Simulation summary

Formula & Symmetry & Case & Theory & Frequency below which heat is carried in 100 nm grains (50%) [cm-1] & Frequency below which heat is carried in 100 nm grains (90%) [cm-1] \\
\hline
MnV(PO4)2F2 & #2 & 600 K & r2SCAN+U & 93 & 435 \\